First-principles data

(103)-oriented Br2Cu3O4Sr2 surface (I4/mmm, No. 139), terminated by a half layer of Cu, with O2Br beneath by r2SCAN -> γ_surf 0.66 J/m²
(010)-oriented C14H18O12S2Zn surface (P-1, No. 2), terminated by H (out of H3O), with O, H, H2O (out of H3O) and H beneath by r2SCAN+rVV10 -> γ_surf 0.21 J/m²
(010)-oriented intermetallic Y4Ni6Al23 surface (C2/m, No. 12), Y4Ni6Al23-terminated, with Y4Ni6Al23 beneath by r2SCAN -> γ_surf 1.51 J/m²
LaRhSi2 (lanthanum rhodium silicide) (Cmcm, No. 63), (110) face, La-terminated, with Si beneath by r2SCAN -> γ_surf 1.39 J/m²
CaFe4O6 (calcium iron oxide) (Cmcm, No. 63), (130) face, terminated by a half layer of CaO, with O beneath by r2SCAN+U -> γ_surf 0.88 J/m²
Y2PdGa (P21/m), (001) surface, ending in Y over Pd by r2SCAN -> γ_surf 1.33 J/m²
(01-1)-oriented BaF7P surface (P-1, No. 2), F-terminated, with F, F and P beneath by r2SCAN -> γ_surf 0.20 J/m²
BaInGa (C2/m), (001) surface, ending in Ba over In by r2SCAN -> γ_surf 0.46 J/m²
Ba5V3O12F (P63/m), (10-11) surface, ending in half a plane of O over Ba, half a plane of O and O by r2SCAN -> γ_surf 0.58 J/m²
(01-15)-oriented delafossite CuO2Sc surface (R-3m, No. 166), terminated by a half layer of ScO2, with Cu beneath by r2SCAN -> γ_surf 1.29 J/m²
Pd5HgSe (palladium mercury selenide) (P4/mmm, No. 123), (100) face, terminated by a half layer of Pd2Hg, with Pd3Se beneath by r2SCAN -> γ_surf 1.16 J/m²
Sc2Ti2O7 (scandium titanium oxide) (C2/m, No. 12), (111) face, O-terminated, with O and Sc beneath by r2SCAN -> γ_surf 1.03 J/m²
Li2NbF6 (lithium niobium fluoride) (P-31m, No. 162), (10-10) face, LiF2-terminated, with NbF2 beneath by r2SCAN -> γ_surf 0.34 J/m²
(10-11)-oriented intermetallic Y5Tl3 surface (P63/mcm, No. 193), Y-terminated, with YTl beneath by r2SCAN -> γ_surf 1.12 J/m²
Al6Ge5 (aluminum germanide) (R-3c, No. 167), (10-11) face, Al-terminated, with Al and Ge beneath by r2SCAN -> γ_surf 0.90 J/m²
(110)-oriented zircon-type HoO4P surface, terminated by 2 O, with HoP beneath by r2SCAN -> γ_surf 1.12 J/m²
(10-10)-oriented Ba3O14P2TeZn3 surface (P321, No. 150), O-terminated, with Ba beneath by r2SCAN -> γ_surf 0.64 J/m²
NiAs-type TiSb (P63/mmc), (10-12) surface, ending in Sb over 2 Ti by r2SCAN -> γ_surf 1.15 J/m²
CaV3Sb4 (calcium vanadium antimonide) (Fmmm, No. 69), (001) face, Ca-terminated, with 2 Sb beneath by r2SCAN -> γ_surf 0.33 J/m²
β-MoSi2 (P6222), (0001) surface, ending in MoSi2 over MoSi2 by r2SCAN -> γ_surf 2.11 J/m²
(0001)-oriented BiO6SbTi surface (P-31c, No. 163), terminated by a half layer of Bi, with 3 O beneath by r2SCAN -> γ_surf 0.62 J/m²
CrMoF6 (chromium molybdenum fluoride) (R-3, No. 148), (01-12) face, F-terminated, with 2 F beneath by r2SCAN+U -> γ_surf 0.93 J/m²
Cu2As (P4/nmm), (100) surface, ending in Cu2As over Cu2As by r2SCAN -> γ_surf 0.89 J/m²
Sr5Ta4O15 (strontium tantalum oxide) (P-3c1, No. 165), (10-10) face, O-terminated, with Sr2TaO2 beneath by r2SCAN -> γ_surf 1.24 J/m²
WBe22 (Fd-3m), (100) surface, ending in half a plane of Be over Be by r2SCAN -> γ_surf 2.45 J/m²
(101)-oriented tetragonal HfO2 surface, O-terminated, with O and 2 Hf beneath by r2SCAN -> γ_surf 1.32 J/m²
(100)-oriented intermetallic V3Cr2Ga surface (P4/mmm, No. 123), terminated by a half layer of V, with Cr2Ga beneath by r2SCAN -> γ_surf 2.41 J/m²
WMoS4 (tungsten molybdenum sulfide) (P-3m1, No. 164), (0001) face, S-terminated, with Mo, S, S and W beneath by r2SCAN+rVV10 -> γ_surf 0.20 J/m²
Y2PTe (P63/mmc), (10-11) surface, ending in half a plane of P over Te by r2SCAN+rVV10 -> γ_surf 1.23 J/m²
(100)-oriented LaNPdSi surface (P4/nmm, No. 129), LaNPdSi-terminated, with LaNPdSi beneath by r2SCAN -> γ_surf 1.33 J/m²
HoZrSb (holmium zirconium antimonide) (I4/mmm, No. 139), (103) face, terminated by a half layer of Zr, with Sb beneath by r2SCAN+rVV10 -> γ_surf 1.62 J/m²
(101)-oriented chalcopyrite CuS2Tl surface, terminated by a half layer of S, with Cu beneath by r2SCAN -> γ_surf 0.50 J/m²